Computed values

Formula & Symmetry & System & Method & Remark & Result \\
\hline
CsRbCd2Bi2 & P4mm & on the lattice of CsRbMg2Bi2 & DFT (PBEsol) & - & elastic constant C33 22.88 GPa; elastic constant C44 5.99 GPa; Poisson's ratio (Hill average) 0.279; longitudinal speed of sound in a polycrystal 2.169 km/s; transverse speed of sound in a polycrystal 1.201 km/s; elastic Debye temperature 120.2 K \\
SnAlO3 & No. 162 & - & r2SCAN meta-GGA & - & calculated band gap 2.6 eV \\
ScTiPd6 & P4/mmm & +1% biaxial strain in the (001) plane & r2SCAN meta-GGA & - & volume 15 Å³/atom \\
SnCu3CdMg & No. 186 & - & PBEsol+D3 & doubtful: it includes the strain energy of another functional's geometry & formation energy -0.1 eV/atom \\
CaPtO3 & P6322 & - & MACE-MPA-0 (machine-learned potential) & - & formation energy -1.7 eV/atom \\
SrMgHg2In2 & P-3m1 & - & PET-OMat-S (machine-learned potential) & - & volume 27 Å³/atom \\
AlZr3N & No. 63 & under uniaxial strain of +2% in the [010] direction & r2SCAN meta-GGA & - & longest distance from N to its first shell of neighbours 2.299 Å; mean transverse strain -0.504 % \\
PdTa4 & No. 87 & P = 7.5 GPa & r2SCAN meta-GGA & - & volume 17 Å³/atom \\
CdSbO2F & No. 11 & +2% uniaxial deformation along [010], cell otherwise fixed & HSE06+D3 & - & mean distance to the nearest neighbour 2.054 Å; shortest distance from O to its first shell of neighbours 1.962 Å; longest distance from O to its first shell of neighbours 2.154 Å \\
NbHf3CN2 & No. 44 & under uniaxial strain of +1% in the [001] direction & DFT (PBEsol) & - & volume 13 Å³/atom \\
AlPtBa2 & No. 160 & - & HISS & - & calculated band gap 0.0 eV \\
Ca3SrPo4 & No. 221 & - & DFT (PBEsol) & - & volume 35 Å³/atom \\